## NiFe2Se4 [Cm]
DFT (r2SCAN) results
Ni-site Vzz: 0.87 ×10²¹ V/m²
quadrupole asymmetry parameter for nickel: 0.29
Ni quadrupolar coupling magnitude: 3.41 MHz
highest nuclear quadrupole resonance frequency of nickel: 1.73 MHz

## MgAuAl4Ge2 [R-3m, No. 166]
DFT (r2SCAN) results
germanium 4p occupation number per atom: 3.5
centre of gravity of the occupied Ge 4p states with respect to the Fermi energy: -2.93 eV

## Rh2PtGe [Cmcm, No. 63]
DFT (r2SCAN) results
germanium 4p occupation number per atom: 2.6
centre of gravity of the occupied Ge 4p states with respect to the Fermi energy: -4.90 eV

## Dy3Cu4Si4 [Immm, No. 71]
DFT (r2SCAN) results
interband ε2 averaged over 800–2500 nm: 19

## FeAl6Si2 [P-62m, No. 189]
DFT (r2SCAN) results
iron 3d occupation number per atom: 7.2
centre of gravity of the occupied Fe 3d states with respect to the Fermi energy: -1.97 eV
aluminum 3p occupation number per atom: 2.0
centre of gravity of the occupied Al 3p states with respect to the Fermi energy: -4.75 eV
silicon 3p occupation number per atom: 3.1
centre of gravity of the occupied Si 3p states with respect to the Fermi energy: -3.79 eV

## RbK2Sn2Br7 [Imm2, No. 44]
r2SCAN+rVV10 results
E_hull: 66 meV per atom
cohesive energy (E_coh): 3.03 eV atom⁻¹
D_calc: 3.61 g/cc
formation energy with SOC: -1.361 eV atom⁻¹

## C10H18Cl3EuN2O5 [P-1, No. 2]
r2SCAN+rVV10 results
electron effective mass mn* (density of states): 15 mₑ
effective density of states for electrons at T = 300 K: 1.5e+21 cm⁻³
separation between the lowest conduction band and the next one of the same spin: 0.01 eV
E_CBM(opposite spin) − E_CBM: 2.95 eV
effective hole mass: 7.1 mₑ
DOS effective mass m*_DOS (holes): 7.9 mₑ

## Sc2H [Pna21, No. 33]
DFT (r2SCAN) results
average H Bader charge: -1.07 e